First-principles data

WC predicts that ScTe [P4/nmm] (remark: doubtful: it includes the strain energy of another functional's geometry) has a ΔE relative to the NiAs-type structure of 48.80 meV/atom.
r2SCAN predicts that ZnAgAsO4 [Cmcm] (remark: without LO-TO splitting) has a maximum zone-center phonon frequency (no LO-TO splitting) of 858 cm⁻¹.